Simulation summary

- Ba8RhAu4 (#166), neutral V_Au defect (site 1 of 2), 26-site supercell, all Δμ = 0 relative to the elemental phases: DFT-r2SCAN ΔE_f 0.99 eV
- VMo5Ge2 (#115), neutral Ge_Mo defect (next to 2 V), 32-site supercell, all Δμ = 0 relative to the elemental phases: DFT-r2SCAN ΔE_f 1.95 eV
- Sc3IrGa3 (#12), neutral V_Sc defect (9-fold site), 42-site supercell, all Δμ = 0 relative to the elemental phases: DFT-PBEsol ΔE_f 3.21 eV
- ordered Cd1.5Zn0.5SnO4 (#6), neutral V_Sn defect (site 1 of 2), 28-site supercell, all Δμ = 0 relative to the elemental phases: DFT-r2SCAN ΔE_f 11.07 eV
- Y2PdCu3Ga4 (#115), neutral V_Ga defect (site 3 of 3), 30-site supercell, all Δμ = 0 relative to the elemental phases: DFT-HSE06 (remark: doubtful: it includes the strain energy of another functional's geometry) ΔE_f 1.48 eV
- BaIr2PdGa4 (#166), neutral V_Ga defect (13-fold site), 32-site supercell, all Δμ = 0 relative to the elemental phases: DFT-HSE06 (remark: doubtful: it includes the strain energy of another functional's geometry) ΔE_f 2.26 eV
- Sc5CuS8 (#216), neutral V_Sc defect (6-fold site), 28-site supercell, all Δμ = 0 relative to the elemental phases: DFT-HSE06 (remark: doubtful: it includes the strain energy of another functional's geometry) ΔE_f 9.15 eV
- Cu2ZnI4 (#111), neutral Cu_i defect, 28-site supercell, all Δμ = 0 relative to the elemental phases: PBEsol+D3(BJ) (remark: doubtful: it includes the strain energy of another functional's geometry) ΔE_f 2.34 eV
- Pd3Ag2S (#213), neutral Ag_Pd defect, 24-site supercell, all Δμ = 0 relative to the elemental phases: SCAN (remark: doubtful: it includes the strain energy of another functional's geometry) ΔE_f 0.81 eV
- CdZn6Se7 (R3m), neutral Se vacancy (site 4 of 7), 42-atom cell, from the pure elements: DFT-r2SCAN ΔE_f 3.76 eV
- ordered In0.75Ga0.125Al0.125N (#8), neutral V_In defect (site 6 of 6), 32-site supercell, all Δμ = 0 relative to the elemental phases: MACE-MPA-0 (machine-learned potential) ΔE_f 4.88 eV
- In4Bi3 (R-3), neutral In vacancy (site 2 of 3), 28-atom cell, In-rich: DFT-HSE06 (remark: doubtful: it includes the strain energy of another functional's geometry) ΔE_f 0.08 eV
- GaAl6PAs6 (#160), neutral V_As defect (site 2 of 6), 42-site supercell, all Δμ = 0 relative to the elemental phases: DFT-r2SCAN ΔE_f 4.55 eV
- LaCu2BiO2Te2 (#99), neutral V_Te defect (site 2 of 2), 32-site supercell, all Δμ = 0 relative to the elemental phases: MACE-MPA-0 (machine-learned potential) ΔE_f 2.39 eV
- PdCu6 (#166), neutral Pd_Cu defect (site 3 of 3), 28-atom host supercell, Cu-rich regime: r2SCAN+rVV10 ΔE_f -0.26 eV
- NbW2AlN4 (#6), neutral V_N defect (site 2 of 4), 32-site supercell, all Δμ = 0 relative to the elemental phases: PET-OMAD-S (machine-learned potential) ΔE_f 2.23 eV
- Sr2Pt4NiSi3 (P-4m2), neutral Si vacancy (4-fold site), 30-atom cell, from the pure elements: DFT-PBEsol ΔE_f 2.01 eV
- Cs4CaF5 (#87), neutral Ca_i defect, 30-site supercell, all Δμ = 0 relative to the elemental phases: SCAN+rVV10 (remark: doubtful: it includes the strain energy of another functional's geometry) ΔE_f 2.29 eV
- Hf4TaSSe9 (P1), neutral Ta-on-Hf antisite (site 3 of 4), 30-atom cell, from the pure elements: r2SCAN+D3(BJ) ΔE_f 1.95 eV
- HfNbAu (#129), neutral Hf_Au defect, 24-site supercell, all Δμ = 0 relative to the elemental phases: PET-OMAD-S (machine-learned potential) ΔE_f 1.60 eV
- Ir3Rh2 (I4/mmm), neutral Ir vacancy (next to 8 Ir and 4 Rh), 25-atom cell, Rh-rich: SevenNet-0 (machine-learned potential) ΔE_f 1.49 eV
- Zr4Ru7Si6 (#229), neutral V_Ru defect (12-fold site), 34-site supercell, all Δμ = 0 relative to the elemental phases: N12 (remark: doubtful: it includes the strain energy of another functional's geometry) ΔE_f 2.39 eV
- RbVBr3 (#194), neutral v_V defect, 30-site supercell, all Δμ = 0 relative to the elemental phases: DFT-r2SCAN ΔE_f 1.36 eV
- Zr6Pb2O (#128), neutral V_Pb defect, 36-site supercell, all Δμ = 0 relative to the elemental phases: DFT-PBEsol ΔE_f 3.36 eV
- Sc3ZnO (#221), neutral V_Zn defect, 40-site supercell, all Δμ = 0 relative to the elemental phases: DFT-r2SCAN ΔE_f 4.11 eV
- LaTeO4F (#12), neutral V_Te defect, 28-site supercell, all Δμ = 0 relative to the elemental phases: DFT-PBEsol ΔE_f 5.39 eV
- MgZr2In (#139), neutral H_i defect, 32-site supercell, all Δμ = 0 relative to the elemental phases: DFT-r2SCAN ΔE_f -0.66 eV
- Rb2RhF6 (#164), neutral V_Rb defect, 27-site supercell, all Δμ = 0 relative to the elemental phases: DFT-HSE06 (remark: doubtful: it includes the strain energy of another functional's geometry) ΔE_f 6.28 eV
- Na3Ca2TaO6 (Fddd), neutral Cu interstitial, 24-atom cell, from the pure elements: DFT-HSE06 (remark: doubtful: it includes the strain energy of another functional's geometry) ΔE_f 5.34 eV
- YNb2Al4 (#139), neutral Y_Al defect, 28-site supercell, all Δμ = 0 relative to the elemental phases: PET-MAD-S 1.6 (machine-learned potential) ΔE_f 2.70 eV
- half-Heusler TmNiSb, neutral Sb_Ni defect, 24-site supercell, all Δμ = 0 relative to the elemental phases: SevenNet-l3i5 (machine-learned potential) ΔE_f 3.06 eV
- HfZr2N2O3 (Cm), neutral N vacancy (site 3 of 4), 32-atom cell, from the pure elements: PET-OMAD-S (machine-learned potential) ΔE_f 4.14 eV